When LiTaO3 (R3c) is measured, the bulk modulus is 126.36 GPa (trigonal, 298 K, adiabatic, Hill average of single-crystal elastic constants).
Q: What does PET-MAD-S 1.6 (machine-learned potential) give for LiNbO3-type LiTaO₃?
A: The bulk modulus is 127 GPa.

Task: estimate the MACE-MPA-0 (machine-learned potential) result for Ge4S2SeTe (C2/m).
Answer: bulk modulus 59 GPa